According to r2SCAN meta-GGA, Mn_{Cu} in Cu₂Ti [Fd3̄m] (1/16 substitution) (remark: doubtful) has a total spin magnetic moment of the cell of 17.64 Bohr magnetons.
According to DFT (PBEsol), neutral Baᵢ in Ba₃InO₉Ti₂ [P3̄m1] (supercell of 30 atoms) has a total spin magnetic moment of the cell of 0.000 Bohr magnetons and a largest single-site spin moment (m_max) of 0.000 Bohr magnetons.
According to TM, Ag_{Ge} in α-cristobalite germanium dioxide [P4₁2₁2] (1/8 substitution) has a total spin magnetic moment of the cell of 1 Bohr magnetons and a largest single-site spin moment (m_max) of 0.183 Bohr magnetons.
At the r2SCAN meta-GGA level, Cd_{In} in In₂P₂Ra [P6₃/mmc] (1/12 substitution) (remark: doubtful: the moment doesn't fit the electron count, so bands are partly filled on this k-mesh) shows a total spin magnetic moment of the cell of 0.782 Bohr magnetons and a largest single-site spin moment (m_max) of 0.071 Bohr magnetons.
At the r2SCAN meta-GGA level, S_{O} (site 3 of 4) in CuO₇Rb₄Si₂ [P1̄] (1/14 substitution) shows a total spin magnetic moment of the cell of 2 Bohr magnetons and a largest single-site spin moment (m_max) of 0.618 Bohr magnetons.
According to r2SCAN meta-GGA, Sn_{Ta} in O₈Ta₂Zn₃ [C2/c] (1/4 substitution) has a total spin magnetic moment of the cell of 1 Bohr magnetons and a largest single-site spin moment (m_max) of 0.307 Bohr magnetons.
At the DD-r2SCANH level, In_{Mn} in Cl₆MnSnTl₂ [R3̄] (1/4 substitution) (remark: not the ground state) shows a total spin magnetic moment of the cell of 16 Bohr magnetons and a largest single-site spin moment (m_max) of 4.577 Bohr magnetons.
According to LAK, neutral V_{H} (site 1 of 2) in hilgardite-1A (B₅Ca₂ClH₂O₁₀) [P1] (supercell of 40 atoms) has a total spin magnetic moment of the cell of 1 Bohr magnetons and a largest single-site spin moment (m_max) of 0.532 Bohr magnetons.
According to DFT (PBEsol), neutral V_{Mn} in I₅K₂Mn [I4mm] (supercell of 32 atoms) has a total spin magnetic moment of the cell of 13 Bohr magnetons and a largest single-site spin moment (m_max) of 4.140 Bohr magnetons.
According to DFT (PBEsol), Zn_{Ga} in BaGa₄O₈Sr [Imm2] (1/8 substitution) has a total spin magnetic moment of the cell of 1 Bohr magnetons and a largest single-site spin moment (m_max) of 0.251 Bohr magnetons.
According to DFT-LDA, Zn_{Ga} (site 2 of 2) in Al₃Ga₂N₈Sc₃ [P3m1] (1/6 substitution) (remark: doubtful: the moment doesn't fit the electron count, so bands are partly filled on this k-mesh) has a total spin magnetic moment of the cell of 0.730 Bohr magnetons and a largest single-site spin moment (m_max) of 0.139 Bohr magnetons.
At the r2SCAN meta-GGA level, N_{S} in Ba₃Cr₂S₆ [R3̄c] (1/24 substitution) (remark: not the ground state) shows a total spin magnetic moment of the cell of 23 Bohr magnetons and a largest single-site spin moment (m_max) of 3.485 Bohr magnetons.
At the PBEsol+SOC level, V substituting for Nb in GdNbO4 [C2/c] (1 in 4) (remark: doubtful) shows a total spin magnetic moment of the cell of 27.82 Bohr magnetons, a largest single-site spin moment (m_max) of 6.743 Bohr magnetons and a largest magnitude of the atomic orbital moment μ_L of 0.015 Bohr magnetons.
At the DFT-LDA level, Sb_{Se} in CdMgSe₂ [P4̄m2] (1/16 substitution) shows a total spin magnetic moment of the cell of 1 Bohr magnetons and a largest single-site spin moment (m_max) of 0.494 Bohr magnetons.
According to DFT (PBEsol), F_{O} (5-fold site) in gadolinium aluminate [Imma] (1/24 substitution) has a total spin magnetic moment of the cell of 55 Bohr magnetons and a largest single-site spin moment (m_max) of 6.765 Bohr magnetons.
At the optPBE-vdW level, neutral V_{S} in manganese(II) fluorosulfate [P3̄] (supercell of 33 atoms) (remark: doubtful) shows a total spin magnetic moment of the cell of 8.999 Bohr magnetons and a largest single-site spin moment (m_max) of 3.143 Bohr magnetons.